r2SCAN gives a vanadium dopant on an aluminum site in AlN (aluminium nitride) (net spin 1 μB at charge +1 and 2 μB at charge 0) a ΔQ (+1/0) of 0.84 amu^½ Å and a largest atomic displacement between the +1 and 0 charge states of 0.09 Å.

r2SCAN gives a carbon dopant on an oxygen site (C$_\text{O}$) in alpha-aluminum(III) oxide (net spin 0 μB at charge +6 and 1 μB at charge +5, in a metastable form at charge +5) (remark: it has rearranged away from the named sites; one charge is never the lowest (negative U); the same atoms are lower as another defect; an unsure charge correction) a ΔQ (+6/+5) of 2.72 amu^½ Å and a largest atomic displacement between the +6 and +5 charge states of 0.35 Å.

HSE06 gives C on Si's site next to F on O's site in α-quartz SiO2 in P3221 (net spin 0 μB at charge +1 and 1 μB at charge 0, in a metastable form at charge 0) a ΔQ (+1/0) of 2.59 amu^½ Å and a largest atomic displacement between the +1 and 0 charge states of 0.19 Å.

DD-r2SCAN gives a gold dopant on a zinc site (Au$_\text{Zn}$) in ZnSe (zinc monoselenide) (net spin 1 μB at charge 0 and 0 μB at charge -1) a ΔQ (0/-1) of 3.54 amu^½ Å and a largest atomic displacement between the 0 and -1 charge states of 0.14 Å.

HSE06 predicts that vacant N site near the junction of Si$_2$N$_2$O with the (001) surface of Si (4.3 Å into the amorphous Si2N2O from interface 1, at a site bonded to 3 Si) (remark: one site in one model; this method missed its lab check) has a ΔQ (+1/0) of 2.3 amu^½ Å.

HSE06 predicts that an indium–hydrogen defect pair (In$_\text{Hf}$–H$_\text{i}$) in monoclinic hafnium(IV) oxide (net spin 1 μB at charge -1 and 0 μB at charge -2, in a metastable form at charge -1) (remark: one charge is never the lowest (negative U); the pair isn't bound at some charges) has a ΔQ (-1/-2) of 3.66 amu^½ Å and a largest atomic displacement between the -1 and -2 charge states of 0.52 Å.

HSE06 gives O interstitial near the amorphous La$_2$O$_3$/amorphous SiO$_2$ interface (2.0 Å into the amorphous SiO2 from interface 1, bonded to 1 La + 1 O + 1 Si at charge 0, bonded to 2 Si at charge -2) (remark: one site in one model; a metastable level; the defect moves or rebonds away from this site; not converged with the cell's size; its depth differs with its charge; this method missed its lab check; includes rebonding) a ΔQ (0/-1) of 16.9 amu^½ Å.

HISS predicts that a gold–bismuth defect pair (Au$_\text{Si}$–Bi$_\text{Si}$) in Si (elemental silicon) (net spin 0 μB at charge 0 and 1 μB at charge -1) (remark: the spin is unsure) has a ΔQ (0/-1) of 2.32 amu^½ Å and a largest atomic displacement between the 0 and -1 charge states of 0.09 Å.

HSE06 predicts that Ge on Si's site near the interface of HfO2/SiO2 on Si(001) (0.7 Å into the amorphous SiO2 from interface 2, the first interface of SiO2 with HfO2, at a site bonded to 4 O) (remark: one site in one model; includes a wider rearrangement of the stack; not converged with the cell's size; this method missed its lab check; includes rebonding) has a ΔQ (0/-2) of 18.2 amu^½ Å.

HISS predicts that P on C's site next to interstitial C in 4H-SiC in P63mc (on the hexagonal site of C, net spin 1 μB at charge 0 and 0 μB at charge -1) has a ΔQ (0/-1) of 1.10 amu^½ Å and a largest atomic displacement between the 0 and -1 charge states of 0.12 Å.

HSE06 predicts that an interface-adjacent O interstitial in the Al$_2$O$_3$/GaN(0001) heterostructure (3.8 Å into the amorphous Al2O3 from interface 1, the Ga face, (0001), of GaN against Al2O3, bonded to 2 Al + 1 Ga at charge 0, bonded to 2 Al + 1 Ga at charge -2) (remark: one site in one model; a metastable level; the defect moves or rebonds away from this site; this method missed its lab check; includes rebonding) has a ΔQ (0/-1) of 6.4 amu^½ Å.

DD-r2SCAN predicts that As on O's site in monoclinic ZrO2 in P21/c (on the O site with 3 Zr neighbours at a mean 2.09 Å, net spin 1 μB at charge 0 and 0 μB at charge -1) (remark: it has rearranged away from the named sites; one charge is never the lowest (negative U)) has a ΔQ (0/-1) of 2.15 amu^½ Å and a largest atomic displacement between the 0 and -1 charge states of 0.15 Å.

DD-r2SCAN predicts that a vanadium dopant on a boron site in cubic boron nitride (net spin 1 μB at charge +1 and 2 μB at charge 0) has a ΔQ (+1/0) of 0.54 amu^½ Å and a largest atomic displacement between the +1 and 0 charge states of 0.05 Å.

r2SCAN predicts that a fluorine–hydrogen defect pair (F$_\text{O}$–H$_\text{i}$) in HfZrO$_4$ (hafnium zirconate) in Pc (on the O site with 1 Hf + 2 Zr neighbours at a mean 2.11 Å, net spin 1 μB at charge +1 and 0 μB at charge 0, in a metastable form at charge 0) (remark: one charge is never the lowest (negative U)) has a ΔQ (+1/0) of 4.85 amu^½ Å and a largest atomic displacement between the +1 and 0 charge states of 0.52 Å.

DD-r2SCAN gives a titanium–vacancy defect pair (Ti$_\text{Ga}$–Va$_\text{O}$) in β-gallium sesquioxide (on the Ga site with 6 O neighbours at a mean 2.00 Å and the O site with 3 Ga neighbours at a mean 1.87 Å, net spin 0 μB at charge +1 and 1 μB at charge 0) (remark: the pair isn't bound at some charges) a ΔQ (+1/0) of 2.11 amu^½ Å and a largest atomic displacement between the +1 and 0 charge states of 0.14 Å.

DD-r2SCAN predicts that Ge on La's site in hexagonal La2O3 in P-3m1 (net spin 0 μB at charge +1 and 1 μB at charge 0) (remark: one charge is never the lowest (negative U)) has a ΔQ (+1/0) of 3.87 amu^½ Å and a largest atomic displacement between the +1 and 0 charge states of 0.25 Å.